{"compound": "an O vacancy holding one H in amorphous In-Si oxide (In:Si = 5:1)", "method": "r²SCAN", "remark": "a learned potential made the glass; not checked against measurements; in r2SCAN it would probably ionise first at some sites", "standard deviation over sites of the lowest single-hop barrier (charge +1, from H on metal to a hydroxyl) [eV]": 0.47, "standard deviation over sites of the lowest single-hop barrier (charge +1, H moves among the metals) [eV]": 0.51}
{"compound": "interstitial oxygen in amorphous indium gallium zinc oxide (In:Ga:Zn = 1:3:6)", "method": "r²SCAN", "remark": "a learned potential made the glass; not checked against measurements; it may sooner change its charge at some sites; a lower hop is often missed", "standard deviation over sites of the lowest single-hop barrier (charge -2, the spare oxide ion moves on) [eV]": 0.33}
{"compound": "amorphous indium gallium oxide (2:1 In:Ga) with one O replaced by Cl", "method": "DD-PBE0", "remark": "a learned potential made the glass; not checked against measurements; a lower hop is often missed; one hop doesn't show how mobile it is", "standard deviation over sites of the lowest single-hop barrier (charge +1, Cl moves to another place) [eV]": 0.60}
{"compound": "amorphous indium zinc oxide (1:1 In:Zn) with one O replaced by F", "method": "HISS", "remark": "a learned potential made the glass; not checked against measurements; a lower hop is often missed; one hop doesn't show how mobile it is; the sites that gave a value needn't be typical", "standard deviation over sites of the lowest single-hop barrier (charge +1, F moves to another place) [eV]": 0.69}
{"compound": "F interstitial defect in amorphous InGaZnO4, cooling rate = 3 K/ps", "method": "r²SCAN", "remark": "a learned potential made the glass; not checked against measurements; a lower hop is often missed; one hop doesn't show how mobile it is", "standard deviation over sites of the lowest single-hop barrier (charge -1, F moves to another place) [eV]": 0.39}
{"compound": "interstitial H in amorphous Sn-Zn oxide (Sn:Zn = 1:1)", "method": "HISS", "remark": "a learned potential made the glass; not checked against measurements; in r2SCAN it would probably ionise first at some sites", "standard deviation over sites of the lowest single-hop barrier (charge -1, H moves among the metals) [eV]": 0.51}
{"compound": "H at an interstitial site in amorphous In-Ge oxide (In:Ge = 5:1 at. ratio)", "method": "r²SCAN", "remark": "a learned potential made the glass; not checked against measurements; only 5 of 18 sites gave a value; in r2SCAN it would probably ionise first at some sites", "standard deviation over sites of the lowest single-hop barrier (charge -1, from H on metal to a hydroxyl) [eV]": 0.24}
{"compound": "amorphous indium gallium oxide (1:1 In:Ga) with one O replaced by F", "method": "HSE06", "remark": "a learned potential made the glass; not checked against measurements; a lower hop is often missed; one hop doesn't show how mobile it is", "standard deviation over sites of the lowest single-hop barrier (charge +1, F moves to another place) [eV]": 0.71}